Calculated properties

compound, system, method, remark, result
O-site vacancy in the amorphous phase of InGaZnO4, "Fermi level at the conduction band minimum, against ½O2", HSE06 (relaxed in HSE06), a learned potential made the glass; not checked against measurements, standard deviation over samples of the lowest formation energy plus long-range migration barrier (charge +2) 0.17 eV
H interstitial in amorphous In-Ga-Zn-O (In:Ga:Zn = 5:1:3), "Fermi level at the conduction band minimum, against ½H2", r²SCAN, "a learned potential made the glass; the activation energy is too high, to judge by measurements", standard deviation over samples of the lowest formation energy plus long-range migration barrier (charge +1) 0.07 eV
interstitial H in amorphous In-Zn-O with an In/Zn atomic ratio of 1/3, "Fermi level at the conduction band minimum, against ½H2", HISS, "a learned potential made the glass; the activation energy is too high, to judge by measurements", standard deviation over samples of the lowest formation energy plus long-range migration barrier (charge +1) 0.14 eV
H interstitial in amorphous In-Ga-Zn-O (In:Ga:Zn = 1:1:4), "Fermi level at the conduction band minimum, against ½H2", HSE06, "a learned potential made the glass; the activation energy is too high, to judge by measurements", standard deviation over samples of the lowest formation energy plus long-range migration barrier (charge +1) 0.11 eV
interstitial H in amorphous Ga-Zn oxide (Ga:Zn = 5:1), "Fermi level at the conduction band minimum, against ½H2", DD-PBE0, "a learned potential made the glass; the activation energy is too high, to judge by measurements", standard deviation over samples of the lowest formation energy plus long-range migration barrier (charge +1) 0.13 eV
H interstitial in amorphous In-Ga-Zn-O (In:Ga:Zn = 1:1:2), "Fermi level at the conduction band minimum, against ½H2", DD-PBE0, "a learned potential made the glass; the activation energy is too high, to judge by measurements", standard deviation over samples of the lowest formation energy plus long-range migration barrier (charge +1) 0.07 eV